crystal; space group; case; theory; remark; result
TaPtTe4; P2/m; -; r2SCAN+rVV10; -; D(E) averaged from about 0.2 eV below to about 0.2 eV above E_F 0.600 states/eV per atom
Al4Nb2Sc; I4/mmm, No. 139; -; HISS; -; D(E) averaged from about 0.2 eV below to about 0.2 eV above E_F 0.243 states/eV per atom
CsAuZnSe2; Cmme; -; DFT (r2SCAN); -; "lattice parameter a 6.335 Å; b-axis length 13.82 Å; c-axis length 6.690 Å; volumetric mass density 6.274 g cm⁻³; avg. NN distance r_NN 2.716 Å"
VCsAs2O7; C2, No. 5; biaxially strained by +4.5% in the (010) plane; vdW-DF-cx; -; net magnetic moment μ 0.18 μB/atom
ordered AlTe0.5Se0.5; P3m1, No. 156; -; r2SCAN+D3(BJ); -; E_f -0.58 eV per atom
MgCa2O3; Immm, No. 71; -; DFT-PBEsol; -; E_f -2.87 eV per atom
Ru8Pt; I4/mmm, No. 139; -; GAM; -; D(E) averaged from about 0.2 eV below to about 0.2 eV above E_F 1.142 states/eV per atom
GaBi2S4I; C2/m, No. 12; -; DFT (r2SCAN); doubtful; harmonic average of the effective mass of holes over crystal directions 1.001 m0
MoZrSi; I4/mmm, No. 139; -; PET-OMat-S (machine-learned potential); -; "C44 88.65 GPa; Voigt-Reuss-Hill Poisson ratio ν_VRH 0.320"
C9Fe3O9Te2; P-1, No. 2; under 1.5 GPa; hybrid DFT (HSE06); -; calculated minimum direct band gap 2.673 eV
tetragonal InAgSe2; -; under uniaxial strain of +2.4% in the [001] direction, other dimensions fixed; DFT (r2SCAN); -; "median optical excitation energy 3.977 eV; energy difference ΔE with respect to the unstrained lattice 2.868 meV/atom; σ (uniaxial, tension positive) 1.408 GPa"
TaHf5SiC3; P3m1, No. 156; -; PET-OMat-S (machine-learned potential); without LO-TO splitting; highest Γ-point phonon frequency 603 cm-1